First-principles data

When the recoil ejection of HfBr from the surface of HfO$_2$(-111) (monoclinic), bare slab with 0.8 HBr per nm² added (HfBr kicked as a unit along the outward surface normal, shared ligands included, bound by 6 Hf-O and 2 Br-Hf bonds, Hf 2.03 Å below the topmost atom, 1.31 nm² supercell, T = 0 K) is calculated with DFT-r2SCAN, the mean hafnium-oxygen bond length to the surface before the kick is 2.14 Å, the mean bromine-hafnium bond length to the surface before the kick is 3.15 Å, the intragroup Hf-Br bond length before the kick is 3.46 Å, the pre-recoil total Bader charge of the fragment is 1.91 e, the net Bader charge of the kicked hafnium atom prior to recoil is 2.61 e and the average Bader charge on the bonded Hf neighbours prior to recoil is 2.61 e. When a RuAl(110)/FE-Hf$_{0.5}$Zr$_{0.5}$O$_2$(001) (Pca2_1)/RuAl(110) junction at zero bias (short circuit) (8 cation planes thick, ordered alloy, CsCl-type RuAl strained to fit the film, abrupt single-domain model, polarization counted from cubic fluorite, with 1/2 O added for each outermost cation at its top interface, at the top electrode) is calculated with PBEsol on r2SCAN+rVV10 geometries (remark: the same calculation in r2SCAN+rVV10 missed its lab check; includes any change in the interface's bonding), the change in electron barrier height on polarisation reversal (pointing away from the electrode minus towards it) is -0.03 eV. When one Ar atom in a-TiSi$_2$O$_6$ (site of lowest insertion energy in one supercell, nearest atom of the unperturbed glass 3.26 Å from its center, tightest contact Ar–O 3.33 Å) is calculated with rev-vdW-DF2 on r2SCAN+rVV10 geometries (remark: not checked against measurements; a learned potential made the glass; bonds of the glass change), the ΔE$_{sol}$ (free gas → dissolved state, negative if exothermic) is -0.27 eV. We ran RPBE//rev-vdW-DF2 on the reaction Ru(chd)(CO)3* → Ru(CO)3* + chd* on Al-terminated RuAl(100) precovered with 4.3 C2H5 per nm² (1.61 nm² cell, chd: 1,3-cyclohexadiene) (remark: the reactant is unbound in this method, so this means little) and found that its forward barrier E$_a$,fwd, referenced to the adsorbed reactant is 2.13 eV. When an In atom (bonded to 4 O at 2.00 to 2.17 Å) in amorphous In-Ga-Zn oxide (In:Ga:Zn = 3:2:1) (defect-free, quenched sample 8) is calculated with DFT-r2SCAN (remark: such values missed their lab check, which had only other elements; a learned potential made the glass), the indium-115 quadrupolar coupling C_Q is -435 MHz and the EFG asymmetry parameter η is 0.72. We ran rev-vdW-DF2 on the band of the B-Cl stretch of Cl bonded to B and two Mo (mixed with the Mo-B stretch of B bonded to two Cl and three Mo; B-Cl stretch of Cl bonded to B and Mo; one mode per cell) at the reacting site after the step BCl3 → BCl2* + Cl* on adsorbate-free Mo(110) (slab model with a cell area of 1.1 nm²) (remark: the product may have lower forms) and found that its mean length of the bonds involved in the stretch is 1.931 Å. When an O atom (bonded to 1 H at 0.97 Å, 1 Si at 1.67 Å and 1 Ga at 2.05 Å; bonded to the added H; 1.0 Å into the amorphous SiO2 from the interface) at an N vacancy with added 2 H (charge +3; 0.3 Å into the amorphous SiO2 from the interface) in a stack of SiO2 on GaN(1-100) is calculated with PBEsol ΔSCF on HSE06 geometries (remark: atoms' shifts narrowly missed their lab check; one small model of the interface; atoms move off their sites; the passivant doesn't stay bonded at the defect; a lower structure may be missing), the O 1s CLS vs. the same atom with the defect absent is 4.25 eV, the O 1s binding-energy shift excluding final-state screening, vs. the same atom with no defect is 3.76 eV and the contribution of final-state screening to the oxygen 1s XPS shift compared with the same atom without the defect is 0.49 eV. When I on P's site in In4AsP3 (P-43m) (an ordered alloy) is calculated with HSE06 + a hydrogenic model with r2SCAN's band mass, the double donor level (+2/+1) above E$_v$ is 1.12 eV, the double donor level (+2/+1) below E$_c$ is 0.03 eV, the donor level (+1/0) above E$_v$ is 1.15 eV and the donor level (+1/0) below E$_c$ is 0.00 eV. We ran DFT-r2SCAN on a Ga atom (bonded to 4 O; 3.01 Å from the defect) at interstitial H (charge -1; as a hydroxyl; nearest metals Ga at 2.4 Å, Ga at 2.5 Å, Ga at 2.9 Å, Ga at 3.0 Å and Ga at 3.2 Å) in Ga-Zn-O in the amorphous phase (Ga:Zn at. ratio 5:1) (remark: not checked against measurements; a learned potential made the glass; metals trap two of the electrons; includes a lasting rearrangement of the glass; without the cell's charged background, about 0.2 eV higher per unit of positive charge; with the core hole its sign may differ) and found that its initial-state chemical shift of the Ga 1s binding energy from its mean in the defect-free film is -0.04 eV and its initial-state Ga 1s core-level shift (CLS) from the same atom's binding energy in the pristine structure is -0.10 eV. When a single Al adatom on monolayer h-BN under 1.5% of biaxial tension is calculated with r2SCAN+rVV10 (remark: this method missed its lab check on metal adatoms), the adatom binding energy relative to the free atom (negative = bound) is -0.315 eV. When an O atom (bonded to 3 In; 3.14 Å from the defect) at an O vacancy holding two H (charge +2; as one H on metal and a hydroxyl; the missing O was bonded to 2 Ga and 1 Zn; nearest metals Ga at 1.8 Å, Zn at 1.9 Å, Ga at 2.8 Å, Ga at 3.2 Å and In at 3.5 Å) in amorphous In-Ga-Zn-O (In:Ga:Zn = 10:1:1) is calculated with DFT-r2SCAN (remark: such values missed their lab check; a learned potential made the glass; the sign means little, as η is near 1), the ¹⁷O QCC (C_Q) is 4.36 MHz and the EFG asymmetry parameter η is 0.90. We ran DFT-r2SCAN on a complex of added H and an N dangling bond (two Si nearest neighbors) in the vicinity of the Si$_3$N$_4$/Si(001) interface (depth in a-Si$_3$N$_4$ = 3.1 Å, relative to interface 1) (remark: one site in one model; a lower structure may be missing; not checked against measurements) and found that its hydrogen binding energy relative to the interstitial 4.3 Å inside amorphous Si$_3$N$_4$, with the Fermi level at the silicon valence band maximum (positive if bound) is 1.48 eV, its hydrogen binding energy relative to the interstitial 4.3 Å inside amorphous Si$_3$N$_4$, with the Fermi level at the middle of the Si band gap (positive if bound) is 1.48 eV and its hydrogen binding energy relative to the interstitial 4.3 Å inside amorphous Si$_3$N$_4$, with the Fermi level at the silicon conduction band minimum (positive if bound) is 1.48 eV.